{"formula": "Hf3Zr3SiC2N3", "sg": "Cm", "case": "(010) surface, 5.0 Å film", "xc": "r²SCAN", "remark": "doubtful: it includes the strain energy of another functional's geometry", "surface energy γ [J m-2]": 3.29}
{"formula": "TiNi3Al2 (11-20)", "sg": "P-3m1, trigonal", "case": "film 4.1 angstroms in thickness", "xc": "MEAM (force field)", "surface energy γ [J m-2]": 1.87}
{"formula": "alpha-Li2O (111)", "case": "film 5.3 angstroms in thickness", "xc": "PBEsol", "remark": "doubtful: it includes the strain energy of another functional's geometry", "surface energy γ [J m-2]": 0.60}
{"formula": "GaAlNP", "sg": "R3m", "case": "(11-20) surface, 5.2 Å film", "xc": "PBE", "surface energy γ [J m-2]": 0.62}
{"formula": "ZnSnO3 (100)", "sg": "C2/m, monoclinic", "case": "film 18.9 angstroms in thickness", "xc": "rigid-ion Morse (force field)", "surface energy γ [J m-2]": 1.03}
{"formula": "α-GeTe (11-20)", "case": "film 8.5 angstroms in thickness", "xc": "r²SCAN", "remark": "doubtful: it includes the strain energy of another functional's geometry", "surface energy γ [J m-2]": 0.26}
{"formula": "Ti2CSi (100)", "sg": "Pmn21, orthorhombic", "case": "film 8.9 angstroms in thickness", "xc": "PBE", "surface energy γ [J m-2]": 1.94}
{"formula": "O3-NaCoO2 (11-20)", "sg": "R-3m, rhombohedral", "case": "film 10.1 angstroms in thickness", "xc": "r²SCAN", "surface energy γ [J m-2]": 2.06}
{"formula": "NiPt", "sg": "R-3m", "case": "(10-10) surface, 3.8 Å film", "xc": "LDA", "surface energy γ [J m-2]": 2.44}
{"formula": "MgCd3ZnTe5 (11-20)", "sg": "R3m, rhombohedral", "case": "film 6.8 angstroms in thickness", "xc": "PBEsol", "surface energy γ [J m-2]": 0.31}
{"formula": "SnGeN2", "sg": "Ima2", "case": "(010) surface, 11.7 Å film", "xc": "PBE", "surface energy γ [J m-2]": 0.97}
{"formula": "zinc-blende InBi (110)", "case": "film 11.8 angstroms in thickness", "xc": "optB88-vdW", "remark": "doubtful: it includes the strain energy of another functional's geometry", "surface energy γ [J m-2]": 0.36}